Calculated properties

rutile GeO2 in P42/mnm, neutral Ge vacancy, 48-atom cell, O-rich | DFT-r2SCAN | formation energy E_f: 7.31 eV
ScBiSb2Se3Te3 in Pm, sheet, 2 layers | r²SCAN+rVV10 (remark: doubtful) | valence band maximum below the vacuum level: 5.71 eV
Ag3Au, (111) thin film, thickness ~7 Å, Mg replacing the outermost Ag atoms | DFT-PBEsol | density of states within about 0.2 eV of the Fermi energy: 0.401 states/eV per atom
MoReS2Te2 in Imm2, #44 | DFT-PBE | density of states within about 0.4 eV of the Fermi energy: 0.403 states/eV per atom